LiGdHfO4 (space group Pbcm, No. 57) by r2SCAN meta-GGA -> formation enthalpy -3.4 eV atom⁻¹
NaScTe2 (space group R-3m, No. 166) by r2SCAN meta-GGA -> formation enthalpy -1.4 eV atom⁻¹
Ba3WO6 (space group P21/c, No. 14) by r2SCAN meta-GGA -> atomic volume 17 Å^3/atom
MoPt3P5 (space group P21/c, No. 14) by r2SCAN+rVV10 -> magnetization M 0.0 Bohr magnetons per atom
CuZnGaS3 (space group I212121) by r2SCAN meta-GGA -> B0 83 GPa
TiO2 (space group C2/c, No. 15) by r2SCAN meta-GGA -> modulus of rigidity 9 GPa, Young's modulus of elasticity 25 GPa [experimental value: TiO2 (P42/mnm): shear modulus 111.5 GPa (polycrystal, 298 K, density 4250 kg/m3, read from graph); TiO2 (tetragonal): Young's modulus 283 GPa]
MgMn2B4 (space group Immm, No. 71) by r2SCAN meta-GGA -> atomic volume 9 Å^3/atom
HgBeSe2 (space group I-42d, No. 122) by G₀W₀@r2SCAN, before the exciton -> calculated G₀W₀ quasiparticle gap (excitonic effects neglected) 2.11 eV
MnFe2O4 (space group P4122, No. 91), (001) face by r2SCAN+U -> E_surf 1.1 J/m^2
BaNi2Al (space group P21/m) by r2SCAN meta-GGA -> density ρ 5.02 g cm⁻³, ΔE vs. competing phases 70 meV per atom, atomization energy per atom 4.05 eV atom⁻¹, electronic density of states at the Fermi level N(EF) 0.62 per eV per atom
Cs48CrAg15Te16 (space group I4mm, No. 107) by r2SCAN meta-GGA (remark: the magnetic order is undecided) -> magnetization M 0.1 Bohr magnetons per atom
CrGeV2O6 (space group R3, No. 146) by r2SCAN+rVV10 -> B0 228 GPa
NiHfSe4 (space group P2/m) by r2SCAN+rVV10 -> formation enthalpy -0.9 eV atom⁻¹
Tb2FeCoSi2 (space group Pmn21, No. 31) by r2SCAN meta-GGA -> density ρ 7.79 g cm⁻³, ΔE vs. competing phases 90 meV per atom, electronic density of states at the Fermi level N(EF) 0.57 per eV per atom
Mn4TiTc3O12 (space group R3c) by r2SCAN+U -> magnetization M 0.0 Bohr magnetons per atom
NH4CrI3 (space group Cc, No. 9) by r2SCAN+rVV10 -> formation enthalpy -0.5 eV atom⁻¹
NaY2RuO6 (space group P21/c, No. 14) by r2SCAN meta-GGA -> magnetization M 0.0 Bohr magnetons per atom
Co3Ni3C (space group P31m), (2-1-11) surface by DFT (PBEsol) -> E_surf 2.2 J/m^2
Ge2SiP4 (space group Pnnm, No. 58) by r2SCAN+rVV10 -> formation enthalpy 0.0 eV atom⁻¹
Al2Ge (space group Pmma, No. 51) by r2SCAN meta-GGA -> formation enthalpy 0.1 eV atom⁻¹
Mg2Sc2Te5 (space group C2/c) by r2SCAN+rVV10 -> density ρ 5.10 g cm⁻³, ΔE vs. competing phases 41 meV per atom, atomization energy per atom 3.95 eV atom⁻¹
V4MnFe2 (space group P4/mmm, No. 123) by r2SCAN meta-GGA -> formation enthalpy -0.1 eV atom⁻¹
SrAg3GaSe4 (space group I222) by r2SCAN meta-GGA -> magnetization M 0.0 Bohr magnetons per atom
PdSnGe (space group Pmn21, No. 31) by r2SCAN meta-GGA -> density ρ 8.17 g cm⁻³, ΔE vs. competing phases 122 meV per atom, atomization energy per atom 3.96 eV atom⁻¹, electronic density of states at the Fermi level N(EF) 0.38 per eV per atom